Computed values

Compound	Space group	Case	Theory	Remark	Result
Y$_{8}$Zn$_{2}$In(110) surface	C2/m, monoclinic	9.6 Å film	PET-OMAD-S (machine-learned potential)	-	surface energy 0.96 J/m²
post-perovskite MgSiO$_{3}$	-	point defect Cr$_{\mathrm{Mg}}$, 1 in 12	N12	doubtful: it includes the strain energy of another functional's geometry	substitution energy 3.98 eV
Ba$_{3}$Sc$_{2}$TaO$_{9}$	P$\bar{3}$m1, trigonal	point defect V$_{\mathrm{Ba}}$[0] (site 2 of 2), 30-atom cell	r2SCAN meta-GGA	-	mean outward shift of the defect site's first shell of neighbours 0.042 Å; largest shift of a host atom 0.095 Å
CaBiBS$_{4}$	C2/m, monoclinic	-	HISS+SOC	-	calculated band gap 2.86 eV
Fe$_{5}$Pt$_{2}$PdNi$_{2}$	P4mm, tetragonal	point defect Mo$_{\mathrm{Fe}}$ (next to 4 Fe and 8 Ni), 10% Mo	AM05	-	density of states within about 0.4 eV of the Fermi level 0.911 states/eV per atom; spin polarisation near the Fermi level -41.16 %; net spin moment of the cell 27.75 μB; largest spin moment on one atom 2.945 μB
Cu$_{2}$Au$_{2}$In$_{5}$Sn$_{3}$	Fmm2, orthorhombic	-	r2SCAN meta-GGA	-	mean distance from Cu to its 8 nearest neighbours 2.766 Å
Ag$_{7}$Cu$_{2}$	C2/m, monoclinic	point defect Cu$_{\mathrm{Ag}}$[0] (site 2 of 4), 27-atom cell, Cu-rich	PET-OMAD-S (machine-learned potential)	-	defect formation energy 0.27 eV
W$_{3}$VS$_{5}$Se$_{3}$	P3m1, trigonal	point defect Vac$_{\mathrm{W}}$[0] (site 2 of 3), 36-atom cell	r2SCAN+D3(BJ)	-	density of states within about 0.4 eV of the Fermi level 0.134 states/eV per atom; spin polarisation near the Fermi level -25.89 %; net spin moment of the cell 2.961 μB; largest spin moment on one atom 0.978 μB
delafossite ScCuO$_{2}$	R$\bar{3}$m, rhombohedral	point defect Si$_{\mathrm{O}}$, 1 in 14	MACE-MPA-0 (machine-learned potential)	-	substitution energy 6.21 eV
ScNiAl	P31m	neutral Ni vacancy (6-fold site), 27-atom cell	r2SCAN meta-GGA	-	density of states within about 0.4 eV of the Fermi level 0.612 states/eV per atom
SrMgZn	-	(001) film, about 8 Å thick (on the ordered crystal's own axes), with Eu for the outermost Sr	optPBE-vdW	-	density of states within about 0.2 eV of the Fermi level 1.280 states/eV per atom; spin polarisation near the Fermi level 39.83 %; largest spin moment on one atom 6.660 μB
TiAuIn$_{2}$	P4/mmm, tetragonal	point defect Zn$_{\mathrm{In}}$, 1 in 16	r2SCAN meta-GGA	-	density of states within about 0.4 eV of the Fermi level 0.537 states/eV per atom
ScTiPd2	P4/mmm	(110) surface, 6.7 Å film	r2SCAN meta-GGA	-	calculated band gap 0.00 eV
Sc$_{10}$Sb$_{3}$As$_{3}$	P$\bar{6}$2m, hexagonal	point defect Sn$_{\mathrm{As}}$, 1 in 6	r2SCAN+SOC	doubtful: it includes the strain energy of another functional's geometry	substitution energy 1.09 eV
PtNi$_{5}$Al$_{6}$	P4/mmm, tetragonal	point defect V$_{\mathrm{Ni}}$[0] (site 3 of 3), 48-atom cell, from the pure elements	vdW-DF2	doubtful: it includes the strain energy of another functional's geometry	defect formation energy 0.74 eV
Ag$_{9}$Cu$_{3}$Sn$_{4}$	Pm, monoclinic	point defect Pb$_{\mathrm{Sn}}$ (site 4 of 4), 1 in 8	WC	doubtful: it includes the strain energy of another functional's geometry	substitution energy 0.48 eV
TiVSn2Se8	P1	As substituting for Se (site 6 of 8), 1 in 16	rVV10	-	density of states within about 0.4 eV of the Fermi level 0.444 states/eV per atom; spin polarisation near the Fermi level 17.78 %; net spin moment of the cell 1.446 μB; largest spin moment on one atom 1.108 μB
BaSnS3	Pnma	(010) surface, 5.9 Å film	HSEsol	-	calculated band gap 2.85 eV
Zr4CoPt	I422	(100) surface, 9.7 Å film	r2SCAN meta-GGA	-	surface energy 1.90 J/m²
TaAu$_{2}$Cu	-	(110) surface slab, about 8 Å thick	HISS+SOC	-	density of states within about 0.2 eV of the Fermi level 0.478 states/eV per atom
LaCoPbGeSi	Imm2	-	DFT (PBEsol)	-	transverse speed of sound in a polycrystal 2.405 km/s; elastic Debye temperature 293.6 K
L1₂-ordered Pd$_{3}$Ag(111) surface	-	6.8 Å film	rMS-RPBEl	-	work function 4.90 eV
YCu$_{2}$Ga$_{2}$	P4/nmm, tetragonal	point defect V$_{\mathrm{Ga}}$[0] (5-fold site), 30-atom cell, from the pure elements	HSE06 hybrid DFT	doubtful: it includes the strain energy of another functional's geometry	defect formation energy 1.89 eV
V2Al3	P4/m	-	DFT (PBEsol)	without LO-TO splitting	top optical phonon 384 cm⁻¹
Mg$_{3}$CdSn$_{2}$O$_{8}$	C2/m, monoclinic	point defect V$_{\mathrm{Mg}}$[0] (4-fold site), 28-atom cell	DFT-LDA	doubtful: the moment doesn't fit the electron count, so bands are partly filled on this k-mesh	calculated widest gap near the Fermi level 1.435 eV; calculated gap between filled and empty levels 0.000 eV
Hf$_{5}$Si$_{4}$	P6$_{3}$/mcm, hexagonal	point defect As$_{\mathrm{Si}}$ (8-fold site), 4.17% As	GAM	-	density of states within about 0.4 eV of the Fermi level 0.422 states/eV per atom
BeZn4Se3Te2	Imm2	(100) surface, 8.1 Å film	DFT (PBEsol)	-	surface energy 0.35 J/m²
Ni$_{6}$ZnGa$_{8}$	R$\bar{3}$, rhombohedral	-	r2SCAN meta-GGA	-	volume 13.6 Å³ per atom
ScZrTiAl	P4/nmm, tetragonal	point defect V$_{\mathrm{Zr}}$[0], 32-atom cell, from the pure elements	DFT-LDA	doubtful: it includes the strain energy of another functional's geometry	defect formation energy 2.90 eV
In$_{2}$Ga$_{2}$PAs$_{3}$	P3m1, trigonal	-	r2SCAN meta-GGA	-	calculated gap between filled and empty levels 0.152 eV
YScCu$_{2}$O$_{4}$(11$\bar{2}$0) surface	P$\bar{3}$m1, trigonal	6.7 Å film	r2SCAN+rVV10	-	electron affinity 1.75 eV
Ca2CuZn4Ge3	C222	As substituting for Ge (4-fold site), 1 in 9	DFT (PBEsol)	-	substitution energy -0.06 eV